{"formula": "an O vacancy with added H near the interface of amorphous SiO2 on amorphous InGaZnO4", "case": "2.2 Å into the amorphous InGaZnO4 from interface 2", "xc": "r²SCAN", "remark": "one site in one model; the defect moves or rebonds away from this site; an unsure charge correction; a lower structure may be missing; the passivant doesn't stay bonded at the defect; includes a wider rearrangement of the stack; not checked against measurements", "ΔE_pass relative to H2 molecules, EF at mid-gap of a-InGaZnO4 (negative = exothermic) [eV]": -2.18}
{"formula": "N vacancy close to the Si3N4/Al0.25Ga0.75N interface for the two polar orientations of Al0.25Ga0.75N", "case": "d = 3.3 Å from interface 2 into Al0.25Ga0.75N, (000-1) N-face of Al0.25Ga0.75N abutting Si3N4, NN: 1 Al + 3 Ga", "xc": "r²SCAN", "remark": "one site in one model; a metastable level in HSE06; the same calculation in HSE06 missed its lab check", "Fermi level position above the Al0.25Ga0.75N VBM where the stable charge state changes between +2 and +1 [eV]": 0.29, "Fermi level position above the Al0.25Ga0.75N VBM where the stable charge state changes between +1 and 0 [eV]": 2.60, "Fermi level position above the Al0.25Ga0.75N VBM where the stable charge state changes between 0 and -1 [eV]": 2.11}
{"formula": "non-crystalline InGaZnO4", "case": "O atom (neighbours Ga at 1.87 Å (which has 4 O), Ga at 1.87 Å (4 O), In at 2.13 Å (4 O); 2.81 Å from the defect) at an O vacancy holding one H (charge +1; as H on metal; the missing O was bonded to 3 In and 1 Ga; nearest metals In at 2.2 Å, Ga at 2.3 Å, In at 2.3 Å, In at 2.7 Å and Ga at 3.6 Å)", "xc": "r2SCAN ΔSCF", "remark": "not checked against measurements; a learned potential made the glass; without the cell's charged background, about 0.2 eV higher per unit of positive charge", "ΔEB(O 1s) with respect to the pristine-film O average [eV]": 0.41}
{"formula": "baddeleyite-type hafnium oxide", "case": "vacancy–nitrogen defect pair (Va_O–N_O), charge 0, spin 1/2, on the O site with 4 Hf at a mean 2.20 Å and the O site with 3 Hf at a mean 2.08 Å, about C1 symmetry, nucleus: O with 3 Hf at 2.05 to 2.12 Å, 3.62 Å from the atom with the most spin", "xc": "HSE", "¹⁷O Fermi contact term [MHz]": -11.0, "uniaxial hyperfine constant b of the oxygen-17 nucleus (A∥ = a + 2b) [MHz]": -3.03, "e²qQ/h for ¹⁷O [MHz]": 0.79, "EFG asymmetry (Vxx − Vyy)/Vzz": 0.61, "spin-up minus spin-down electron count in the atom's Voronoi cell [electrons]": 0.044, "atomic s spin population ρs (PAW sphere) [electrons]": 0.001}
{"formula": "RuAl(110) slab with one I atom substituted at the Ru site 4.2 Å below its Al/Ru-terminated surface", "xc": "rev-vdW-DF2", "remark": "this method missed its lab check on pure metals", "substitution energy of I for Ru (I referenced to gas-phase HI minus ½ H2, Ru to solid Ru) [eV]": 3.67}
{"formula": "SiMe2Cl2 adsorbed on hydroxylated anatase TiO2(001), with 4.7 terminal OH per nm²", "case": "adsorbed without dissociation, 0.78/nm²", "xc": "r2SCAN+rVV10", "remark": "the real surface's reconstruction is left out", "adsorbate charge state from Bader charge analysis (net charge, electron gain negative) [e]": 0.20, "E_vac(after adsorption) − E_vac(before adsorption) [eV]": -0.27}
{"formula": "α-cristobalite SiO2(101) with 2.4 OSiMe3 and 2.4 OH per nm²", "case": "C atom (in a molecule with no bond to the surface; bonded to 3 H and C) of intact adsorbed acetic acid, coverage 0.61 per nm²", "xc": "r2SCAN on r2SCAN+rVV10 geometries", "remark": "one of several forms of this termination; at best metastable, as a reacted form is lower", "Bader effective charge of carbon in the ground state [e]": 0.03, "atoms-in-molecules (AIM) charge on C with the core vacancy present and its charge counted [e]": -1.11, "Bader electrons gained by the adsorbate upon core-hole creation (overestimates the charge transfer)": 0.08}
{"formula": "the reaction Ni(CH2CHCH2)2* → Ni(CH2CHCH2)* + CH2CHCH2* on Si-terminated NiSi2(111)", "xc": "r2SCAN+rVV10//rev-vdW-DF2", "remark": "this method puts whole depositions too far uphill", "reaction energy with each species adsorbed separately [eV]": -0.65}
{"formula": "otherwise H-covered Ge(110)", "case": "band of the Ge-P stretch of PH2 bonded to Ge (mixed with the motion of the slab's own bonds; one mode per cell) at the reacting site after the step PH3(g) → PH2* + H* (at two bonded surface atoms (bare Ge and bare Ge)), 1.4 nm² cell", "xc": "r2SCAN+rVV10", "remark": "the product may have lower forms", "bond length averaged over the stretching bonds [Å]": 2.344, "Cartesian interatomic force constant along the bond [eV/Å²]": 8.1}
{"formula": "unsupported 5-cation-layer ZrO2 (201) slab cleaved from the antipolar Pbca phase", "case": "Miller indices referred to a 10.1 × 5.3 × 5.1 Å cell, clean surface", "xc": "r2SCAN+rVV10", "remark": "not checked against measurements; it may have no barrier to the lower form; only metastable", "average cation Bader charge in cation layer 1 (counted from the surface with the higher vacuum level) [e]": 2.60, "average cation Bader charge in cation layer 2 (counted from the surface with the higher vacuum level) [e]": 2.66, "average cation Bader charge in cation layer 3 (counted from the surface with the higher vacuum level) [e]": 2.67, "average cation Bader charge in cation layer 4 (counted from the surface with the higher vacuum level) [e]": 2.66, "average cation Bader charge in cation layer 5 (counted from the surface with the higher vacuum level) [e]": 2.60}
{"formula": "HZO", "sg": "Cmmm, No. 65", "case": "tantalum replacing zirconium (Ta_Zr)", "xc": "G₀W₀@r2SCAN + r2SCAN relaxation energies", "remark": "spin-orbit coupling matters here, and is left out; less sure for a partly filled d or f shell; the host's gap may be too narrow; a doubtful quasiparticle; not converged with the cell's size; not checked against measurements", "(+1/0) donor level above the valence band [eV]": 4.85}
{"formula": "bare Cu(111)", "case": "reaction [C5H4N]* + Hf(MeCp)2Me(OMe) → Me* + [C5H4N]Hf(MeCp)2(OMe)* (Hf(MeCp)2Me(OMe) = methoxo(methyl)bis(methylcyclopentadienyl)hafnium) at a full inhibitor layer of pyridine (bound by pyridine → C5H4N* + ½ H2; 4.7 per nm²), 1.48 nm² cell, gas at 10 Pa", "xc": "transition-state theory on rev-vdW-DF2//r2SCAN+rVV10", "remark": "not checked against measurements; from a constrained structure, not a true saddle; the final products' energy is unknown; with estimated vibrations", "base-10 logarithm of the per-site net rate in s⁻¹ at 150 °C, assuming no competing reactions": -65.5, "base-10 logarithm of the per-site net rate in s⁻¹ at 250 °C, assuming no competing reactions": -53.6, "base-10 logarithm of the per-site net rate in s⁻¹ at 350 °C, assuming no competing reactions": -45.6}